Calculated properties

Compound; Method; Remark; Base-10 logarithm of the binding constant K at 25 °C
substitution equilibrium [HfF(H2O)7]³⁺ + F⁻ ⇄ [HfF2(H2O)6]²⁺ + H2O in aqueous medium; r2SCAN-D4/SMD//B3LYP-D4 with no outer waters; "the same calculation in ωB97M-V/SMD missed its lab check; the method's mean absolute error on like measurements is 8.8 log units"; 28.5